DFT results

## MgLaGa2Al (I-4m2)
MACE-MPA-0 (machine-learned potential) results
bulk elastic modulus: 68 GPa

## Ti2PtGe2 (P4/mbm)
PBEsol results
formation energy: -0.72 eV per atom

## HfZrRuCo (F-43m)
r²SCAN results
computed VBM–CBM gap: 0.00 eV

## InAu2Sb (11-20) surface (R-3m), 6.3 Å thick film
PBEsol results
remark: doubtful: the cell's symmetry or starting geometry may have kept it from a lower structure
surface energy per unit area: 0.76 J m-2

## Nb2V2CN3 (P3m1), point defect N_i^0, 32-atom host supercell
HISS+SOC results
near-Fermi-level density of states (DOS, window half-width ≈ 0.4 eV): 0.236 states/eV per atom

## K2IrF6 (P-3m1), point defect Ir_K^0, 27-atom host supercell
r2SCAN+D3(BJ)-ATM results
total spin magnetic moment of the cell: 1 μB
largest atomic spin magnetic moment: 0.195 μB

## ErPtSb (F-43m)
PBEsol results
near-Fermi-level density of states (DOS, window half-width ≈ 0.4 eV): 1.800 states/eV per atom
degree of spin polarisation around EF: -84.36 %
largest atomic spin magnetic moment: 2.661 μB

## Zn2Al3 (P-3m1), point defect B_i^0, 35-atom host supercell
LDA results
near-Fermi-level density of states (DOS, window half-width ≈ 0.4 eV): 0.330 states/eV per atom

## Hf2WGa2 (P4/mbm), (100) surface, 6.9 Å film
PBEsol results
work function φ: 3.84 eV

## Cs2BaZnCdS4 (Cm)
HSE06 results
enthalpy of mixing ΔH_mix from the C2/m end members Cs2BaZn2S4 and Cs2BaCd2S4: 8.670 meV/atom

## Rb4HfTe4 (I-42m)
HSE06 results
computed largest eigenvalue gap in the neighborhood of the Fermi level: 3.136 eV
computed highest occupied to lowest unoccupied eigenvalue gap: 3.136 eV

## BaAl2Ge2 (101) surface (I4/mmm), 16.1 Å thick film
r²SCAN results
remark: doubtful: it includes the strain energy of another functional's geometry
surface energy per unit area: 0.73 J m-2

## V2Ir3Zn (P4/mmm), point defect Au_Zn, 1 out of 4
LDA results
remark: doubtful: it includes the strain energy of another functional's geometry
energy of substitution: 1.59 eV

## Ti3PtO (I4/mcm), point defect V_O^0, 40-atom supercell, referenced to the pure elements
HSE06 results
remark: doubtful: it includes the strain energy of another functional's geometry
defect formation energy: 5.57 eV

## LaY3Hf4O14 (R-3m)
SevenNet-0 (machine-learned potential) results
cell volume per atom: 13.5 Å³/atom

## Fe5Ga (C2/m)
MACE-MPA-0 (machine-learned potential) results
remark: without LO-TO splitting
ω_max(Γ): 272 cm^-1